First-principles data

zirconium ruthenium nitride (Zr3RuN) [Cmcm] was studied in r²SCAN, where its resistivity times mean free path along worst axis equals 35.8 ×10⁻¹⁶ Ω m².